With PBEsol+D3(BJ)+SOC, we obtain for AsAuSn (100) (C2, monoclinic) (slab thickness = 10.0 Å) (remark: doubtful: it includes the strain energy of another functional's geometry) a surface energy γ of 0.7 J m-2.
With hybrid DFT (HSE06), we obtain for the (010) surface of Ge2Si5C (Cm) (7.3 Å film) (remark: doubtful: it includes the strain energy of another functional's geometry) a surface energy γ of 1.0 J m-2.
Calculations on BaInP (100) (Pnma, orthorhombic) (slab thickness = 3.8 Å) with DFT (PBEsol) yield a surface energy γ of 0.6 J m-2.
Calculations on Ba2S3Sr (100) (Immm, orthorhombic) (slab thickness = 11.0 Å) with HSEsol+SOC (remark: doubtful: it includes the strain energy of another functional's geometry) yield a surface energy γ of 0.8 J m-2.
With r2SCAN+D3(BJ), we obtain for the (10-10) surface of CaPd4Ga2Al (R-3m) (5.0 Å film) (remark: doubtful: it includes the strain energy of another functional's geometry) a surface energy γ of 1.4 J m-2.
Calculations on CoFe4Mn (11-20) (P3m1, trigonal) (slab thickness = 4.9 Å) with SevenNet-0 (machine-learned potential) yield a surface energy γ of 2.1 J m-2.
With rev-vdW-DF2, we obtain for BiCaRh (010) (Pnma, orthorhombic) (slab thickness = 4.7 Å) (remark: doubtful: it includes the strain energy of another functional's geometry) a surface energy γ of 0.7 J m-2.
Calculations on the (100) surface of NdRu2Ge2 (I4/mmm) (6.3 Å film) with DFT (PBEsol) yield a surface energy γ of 2.1 J m-2.
With hybrid DFT (HSE06), we obtain for AgPdSc2 (110) (P4/mmm, tetragonal) (slab thickness = 11.7 Å) (remark: doubtful: it includes the strain energy of another functional's geometry) a surface energy γ of 1.2 J m-2.
Calculations on Sc3Y4 (101) (I4/mmm, tetragonal) (slab thickness = 3.4 Å) with DFT (r2SCAN) (remark: doubtful: it includes the strain energy of another functional's geometry) yield a surface energy γ of 1.2 J m-2.
Calculations on Ga2RhSc3 (110) (P4/mmm, tetragonal) (slab thickness = 7.0 Å) with hybrid DFT (HSE06) (remark: doubtful: it includes the strain energy of another functional's geometry) yield a surface energy γ of 1.4 J m-2.
With DFT (LDA), we obtain for HfRhSi (100) (Pnma, orthorhombic) (slab thickness = 12.9 Å) (remark: doubtful: it includes the strain energy of another functional's geometry) a surface energy γ of 2.8 J m-2.